AgBSe2, neutral Se vacancy (4-fold site) in a sheet, 32-atom cell / HSE (remark: doubtful) / electron affinity (EA) 4.07 eV
SrLaAgSe3 (001) (P21/m, #11), 9.7 Å film / HSE / electron affinity (EA) 3.23 eV
BaAlSiF (100) (P4/nmm, #129), 8.4 Å film / HISS / electron affinity (EA) 3.06 eV
YSiTe3 (P-31m, #162), nanosheet, 3 layers / v2-sregTM / electron affinity (EA) 4.77 eV
RbCaSb (P4/nmm), (100) surface, 13.3 Å film / GGA-PBEsol / electron affinity (EA) 2.48 eV
BeZnGe2As4 (100) (I-4, #82), 11.0 Å film / SOGGA / electron affinity (EA) 4.29 eV
Hf2TiSiC4 (11-20) (P3m1, #156), 5.1 Å film / r2SCAN+D3(BJ)+SOC / electron affinity (EA) 2.60 eV
BiAs3S6 (P21/m, #11), nanosheet, 2 layers / HSE12 / electron affinity (EA) 4.13 eV
CsSrSbBr6 (11-20) (P312, #149), 15.2 Å film / GGA-PBEsol (remark: doubtful: the cells may differ in a second way, such as a distortion that only some of them made, so their differences needn't come from the stated change) / electron affinity (EA) 3.66 eV
InGeTe3, nanosheet / HSE / electron affinity (EA) 4.11 eV
CaZnAs (010) (C2/m, #12), 6.3 Å film / r²SCAN / electron affinity (EA) 3.16 eV
Bi2Sb2S3Se3 (Pmc21, #26), nanosheet, 2 layers / mBEEF (remark: doubtful) / electron affinity (EA) 4.58 eV
Sb2SSeTe, sheet / HSE (remark: doubtful: the cell's symmetry or starting geometry may have kept it from a lower structure) / electron affinity (EA) 4.84 eV
zirconium disulphide (001) (Fd-3m, #227), 10.3 Å film / MS-B86bl / electron affinity (EA) 4.93 eV
In2GaAl2Sb5 (100) (I-4m2, #119), 4.5 Å film / HSEsol / electron affinity (EA) 3.79 eV
Cs2IrOCl5 (001) (Cmcm, #63), 8.6 Å film / GGA-PBEsol / electron affinity (EA) 5.24 eV